{"compound": "orthorhombic-phase Hf0.5Zr0.5O2 with TiN(111) top and bottom electrodes and 5.6 O atoms added per nm²", "system": "O atom (bonded to 2 Hf at 2.02 to 2.15 Å and 1 Zr at 2.03 Å; 3.1 Å from the defect's centre; 4.2 Å into the orthorhombic Hf0.5Zr0.5O2 from the electrode's outer plane that the polarization points away from) at Si on Zr's site (3.2 Å into the orthorhombic Hf0.5Zr0.5O2 from the electrode's outer plane that the polarization points away from) in a stack", "method": "r²SCAN", "remark": "one small model of the interface; the oxide has a head-to-head domain wall", "Bader charge of O (ground state) [e]": -1.30, "gain of electrons on the atom with a core hole (in the bands within about 1 eV of the Fermi level)": 0.00}